Simulation summary

Formula & Symmetry & Case & Theory & Remark & Result \\
\hline
CaAu₂Zn₂Ga₂ & No. 166 & Al_Zn defect, 1 in 8 & DFT (LDA) & - & near-Fermi-level density of states (DOS, window half-width ≈ 0.4 eV) 0.370 states/eV per atom \\
PtNiPb₂O₆ & No. 146 & - & BEEF-vdW & not the ground state & near-Fermi-level density of states (DOS, window half-width ≈ 0.4 eV) 0.331 states/eV per atom; spin polarization around the Fermi energy -25.59 %; largest on-site spin moment 1.435 μB \\
SrVCoP₂ & No. 119 & - & DFT-PBEsol & - & near-Fermi-level density of states (DOS, window half-width ≈ 0.4 eV) 0.858 states/eV per atom; spin polarization around the Fermi energy 7.46 %; largest on-site spin moment 0.391 μB \\
Au₇Al₅ & No. 12 & - & DFT-PBEsol & - & near-Fermi-level density of states (DOS, window half-width ≈ 0.4 eV) 0.261 states/eV per atom \\
TaMn₂Ge & No. 123 & - & HISS & doubtful: the cells may be in different spin or electronic states, so their differences needn't come from the stated change & near-Fermi-level density of states (DOS, window half-width ≈ 0.4 eV) 0.282 states/eV per atom; spin polarization around the Fermi energy -16.97 %; largest on-site spin moment 1.626 μB \\
Mg₃Sc₃Rh₂ & No. 189 & Hf_Sc defect, 1 in 9 & DFT-HSE06 & - & near-Fermi-level density of states (DOS, window half-width ≈ 0.4 eV) 0.504 states/eV per atom \\
L21 Co₂FeAl & - & Ag_Co defect, 6.25% Ag & DFT-PBEsol & - & near-Fermi-level density of states (DOS, window half-width ≈ 0.4 eV) 0.524 states/eV per atom; spin polarization around the Fermi energy -20.96 %; total spin moment ms of the cell 39.1 μB; largest on-site spin moment 2.750 μB \\
Sr₂RhPtN & No. 123 & P_N defect, 1 in 6 & DFT-r2SCAN & - & near-Fermi-level density of states (DOS, window half-width ≈ 0.4 eV) 0.364 states/eV per atom \\
CrPd₆Zn & No. 47 & Ni_Zn defect, 1 in 4 & DFT-HSE06 & - & near-Fermi-level density of states (DOS, window half-width ≈ 0.4 eV) 0.559 states/eV per atom; spin polarization around the Fermi energy -32.33 %; total spin moment ms of the cell 4.657 μB; largest on-site spin moment 3.605 μB \\
TiNb₂C₂ & No. 15 & - & BLYP & - & near-Fermi-level density of states (DOS, window half-width ≈ 0.4 eV) 0.541 states/eV per atom \\
ZrTiTe4 & P2/m & Ga substituting for Ti, 1 in 4 & MS-PBEl & - & near-Fermi-level density of states (DOS, window half-width ≈ 0.4 eV) 0.376 states/eV per atom \\
LaRhSn₃ & No. 107 & neutral Bᵢ defect, 25-atom cell & DFT-r2SCAN & - & near-Fermi-level density of states (DOS, window half-width ≈ 0.4 eV) 0.378 states/eV per atom \\